At the HSE06 on r²SCAN geometries level, an In atom (bonded to 5 O at 2.05 to 2.19 Å) in InGaZnO4 (amorphous, low density, 4.75 g/cm³) (undefected host, quenched structure no. 1) (remark: such values missed their lab check, which had only other elements; a learned potential made the glass) shows a quadrupole coupling C_Q of ¹¹⁵In of 347 MHz.
According to DFT (r2SCAN), a Ga atom (bonded to 4 O; 3.79 Å from the defect) at an O vacancy (charge +2; the missing O was bonded to 1 In, 1 Ga and 2 Zn; nearest metals Zn at 2.4 Å, In at 2.5 Å, Zn at 2.7 Å, Zn at 2.9 Å and Ga at 3.0 Å) in amorphous multicomponent oxide with In, Ga and Zn cations in a mole ratio of 1:1:2 (remark: such values missed their lab check; a learned potential made the glass; includes a lasting rearrangement of the glass) has a quadrupole coupling C_Q of ⁷¹Ga of -10.8 MHz and a field-gradient asymmetry η of 0.67.